Simulation summary

| Crystal | Space group | Case | Theory | Remark | Result |
|---|---|---|---|---|---|
| orthorhombic Ti$_{6}$WAl$_{5}$ | Cmmm | - | EAM (force field) | doubtful: it relaxed to a cell whose proportions differ from the given one's by over 8% | VRH shear modulus G 21.75 GPa; VRH Young's modulus 58.81 GPa; ν (Hill average) 0.352; isotropic aggregate V$_{P}$ 4.462 km/s; S-wave velocity of the polycrystalline material 2.134 km/s; Debye temperature from elastic constants 274.9 K |
| tetragonal Pt$_{2}$NiGa | P4/mmm | Cu$_{\mathrm{Pt}}$, 1 in 16 | DFT-PBEsol | - | ΔE$_{sub}$ 0.36 eV |